Calculations on an oxygen monovacancy (VO) in wurtzite beryllium monoxide in P6₃mc (charge -2, atom: Be with 3 O at 1.60 to 1.71 Å and 3 Be at 2.11 to 2.23 Å, 2.1 Å from the defect) with r²SCAN ΔSCF (remark: such values missed their lab check, which had only other elements; functionals differ on Be's initial-state shifts) yield a Be 1s BE shift due to initial-state effects, relative to the perfect lattice of -2.59 eV and a screening contribution to the Be 1s binding-energy shift with respect to the pristine crystal of -0.70 eV.

Calculations on As on B's site next to Be on B's site in cubic BAs in F-43m (charge -1, atom: Be with 4 As at 2.12 to 2.14 Å, part of the defect) with r²SCAN ΔSCF (remark: such values missed their lab check, which had only other elements; one k-point can split like atoms by about 0.3 eV; functionals differ on Be's initial-state shifts) yield an initial-state contribution to the Be 1s core-level shift relative to substitutional Be on the B site in charge state -1 of 0.24 eV and a final-state component of the Be 1s CLS (vs. Be_B with q = -1) of -0.01 eV.